Simulation summary

- PbSi₃C₂Ge₂ (Pm): PET-OMat-S (machine-learned potential) G_H 36.20 GPa, Hill-averaged Young's modulus 91.87 GPa
- FeCoMn₂ (Fm-3m): PET-OMat-S (machine-learned potential) G_H 96.41 GPa, Hill-averaged Young's modulus 237.4 GPa, elastic stiffness coefficient c11 233.5 GPa, elastic stiffness coefficient c12 104.0 GPa, elastic stiffness coefficient c44 125.9 GPa, Poisson's ratio (Hill) 0.231
- Na₂TaNbO₆ (R3): SevenNet-0+D3(BJ) (machine-learned potential) G_H 56.43 GPa, Hill-averaged Young's modulus 146.8 GPa, elastic stiffness coefficient c11 217.1 GPa, elastic stiffness coefficient c12 80.48 GPa, elastic stiffness coefficient c13 79.80 GPa, elastic stiffness coefficient c33 192.5 GPa
- Y4As2Se3 (P-6m2): DFT-PBEsol G_H 23.22 GPa, Hill-averaged Young's modulus 61.79 GPa, elastic stiffness coefficient c11 102.7 GPa, elastic stiffness coefficient c12 59.41 GPa, elastic stiffness coefficient c13 26.93 GPa, elastic stiffness coefficient c33 117.0 GPa